Calculated properties

Compound	Space group	System	Theory	Remark	Result
monoclinic Ag2Al2STe3	C2, #5	-	r2SCAN+rVV10	-	single-axis rms displacement u_rms (Ag, 298 K) 0.173 Å; single-axis rms displacement u_rms (Al, 298 K) 0.115 Å; single-axis rms displacement u_rms (Te, 298 K) 0.121 Å; single-axis rms displacement u_rms (S, 298 K) 0.120 Å
monoclinic Al2Ge2O7	C2/c, #15	O self-interstitial	r2SCAN with HSE06 band edges	-	(2+/1+) thermodynamic transition level above the valence band edge 0.65 eV; (2+/1+) thermodynamic transition level below the conduction band edge 4.97 eV
triclinic AgCa2O6Te	P1, #1	-	r2SCAN shifted to the HSE06 gap	-	α at 589 nm (direct transitions only) 23 per μm
monoclinic Bi2F2Rb2S3	C2/m, #12	-	r2SCAN shifted to the HSE06 gap+SOC	-	α at 589 nm (direct transitions only) 7.9 per μm
Cu3(TeO3)Cl3	P-1	-	r2SCAN shifted to the HSE06 gap	-	α at 589 nm (direct transitions only) 28 per μm
tetragonal IrLa4Zn3	P4/mmm, #123	-	DFT-r2SCAN	-	magnetization M 0.0 Bohr magnetons per atom
tetragonal Cu5SiZn2	I4/mmm, #139	-	DFT-r2SCAN	-	position of the lowest plasmon resonance 15.40 eV
monoclinic IrSrZn3	C2/m, #12	iridium-193 Mössbauer spectra	DFT-r2SCAN	-	Ir quadrupole splitting -1.01 mm/s; Vzz(Ir) -6.27 ×10²¹ V/m²; quadrupole asymmetry parameter for iridium 0.55
K2AgIrCl6	R-3	-	r2SCAN+rVV10	-	Vzz(Ir) -1.52 ×10²¹ V/m²; quadrupole asymmetry parameter for iridium 0.00; magnitude of e²qQ/h at the Ir site 30.1 MHz; maximum iridium nuclear quadrupole resonance (NQR) frequency 15.0 MHz
tetragonal BiIn2IrLa	P4/mmm, #123	iridium-193 Mössbauer spectra	r2SCAN+rVV10	-	Ir quadrupole splitting 9.39 mm/s; Vzz(Ir) 60.9 ×10²¹ V/m²; quadrupole asymmetry parameter for iridium 0.00
amorphous Sb31Se69	-	-	r2SCAN+rVV10	-	high-frequency dielectric constant 9.52; static relative permittivity 19.1
SbSiTe3	R-3	Br on Te's site	DD-RSH-CAM	further charges may be stable	(1+/1-) thermodynamic transition level above the valence band edge 0.74 eV; (1+/1-) thermodynamic transition level below the conduction band edge 0.15 eV